Compound, Symmetry, System, Functional, Remark, Result
HfMn4Ga, F-43m, -, HSE06, -, density of states within about 0.4 eV of the Fermi level 0.353 states/eV per atom; spin polarisation near the Fermi level 10.83 %; largest spin moment on one atom 3.537 μB
Ir8Rh2Co, C2/m, "(001) surface, 5.8 Å film", r²SCAN+rVV10, -, net moment 0.70 μB/atom
Sc3NiAl3Si2, P-62m, "(10-10) facet, 11.3 Å thick film", PBEsol, -, surface energy 1.55 J/m2
FrCsTeCl6, F-43m, -, LC-ωPBE, -, volume 33.9 Å³/atom
NbPt8, I4/mmm, "(001) surface, 3.9 Å film", rMS-RPBEl, -, density of states within about 0.2 eV of the Fermi level 1.044 states/eV per atom
Mo2SeTe3, C2/m, -, vdW-DF-C09, doubtful, mean electron mass 0.55 m_e
CuIrS2, C2/m, "(001) facet, 12.2 Å thick film", optB86b-vdW, -, ionization energy 5.08 eV
ZnPbTi4N2, P-6m2, "neutral Ti vacancy (site 1 of 2), 32-atom cell, from the pure elements", HSE06, doubtful: it includes the strain energy of another functional's geometry, defect formation energy 3.36 eV
MnFeB3, Cmcm, -, r²SCAN+rVV10, doubtful: it includes the strain energy of another functional's geometry, energy of formation -0.29 eV/atom
MgYAl, P-62m, "(10-10) facet, 19.0 Å thick film", LDA, doubtful: it includes the strain energy of another functional's geometry, surface energy 1.50 J/m2
CaScPt2Al, I-4m2, "(100) facet, 10.4 Å thick film", HSE06, doubtful: it includes the strain energy of another functional's geometry, surface energy 1.16 J/m2
AgBS2, P21, "(001) facet, 14.2 Å thick film", HISS, doubtful: it includes the strain energy of another functional's geometry, surface energy 0.21 J/m2
TiRhAs, P-62m, "(10-10) surface, 5.6 Å film", PBEsol, -, work function 4.14 eV
SnTe2, P63mc, "I substituting for Te (site 1 of 2), 1 in 16", optB88-vdW, doubtful: it relaxed to a cell whose proportions differ from the given one's by over 8%, substitution energy -0.95 eV
BaMg2Ge2, -, "thin film exposing the (100) face, ~9 Å thick, outermost Mg replaced by Al", HSE06, doubtful: this k-mesh is coarse for a metal, work function 3.22 eV
Y5NiSe4, I4/m, "(001) surface, 11.4 Å film", r2SCAN, -, mean distance to the nearest neighbour 2.738 Å; distance between the film's outermost nuclei 8.968 Å; shortest distance between two atoms 2.586 Å
V2Ru2Ga, Cmcm, -, MS-PBEl, -, density of states within about 0.2 eV of the Fermi level 0.447 states/eV per atom
ZnCdHg8S4Se6, C222, -, PBEsol, doubtful: it relaxed to a cell whose proportions differ from the given one's by over 8%, energy of mixing from CdHg4S2Se3 and ZnHg4S2Se3 in the I-4m2 structure -2.724 meV/atom
marrite (AgPbAsS3), -, "(001) facet, 7.3 Å thick film", PBEsol, -, computed band gap 1.24 eV
ZnPVO5, C2/c, "neutral Vac_Zn defect, 32-atom supercell", PBEsol, -, density of states within about 0.4 eV of the Fermi level 0.308 states/eV per atom; spin polarisation near the Fermi level 99.95 %; net spin moment of the cell 6 μB; largest spin moment on one atom 1.217 μB
Zn6S5Se, P31m, "neutral S vacancy (site 2 of 2), 36-atom cell", r2SCAN, -, mean outward shift of the defect site's first shell of neighbours -0.230 Å; largest shift of a host atom 0.611 Å
Si7C4Ge3, P1, -, PBEsol, -, lattice constant a 3.282 Å; lattice constant b 4.822 Å; lattice constant c 12.67 Å
scheelite-type BaWO4, I41/a, "Na substituting for Ba, 1 in 8", r2SCAN, -, net spin moment of the cell 1 μB; largest spin moment on one atom 0.069 μB
tantalum diboride (TaB2), I41/amd, "(100) facet, 9.5 Å thick film", HSE06, doubtful: it includes the strain energy of another functional's geometry, surface energy 2.61 J/m2